DFT results

InAl3BP5 (Cm, No. 8)
functional: MACE-MPA-0 (machine-learned potential)
cell volume per atom: 19.8 Å³ per atom

Sr4O3 (R-3m), at 4 GPa
functional: mBEEF
near-Fermi-level density of states (DOS, window half-width ≈ 0.2 eV): 0.193 states/eV per atom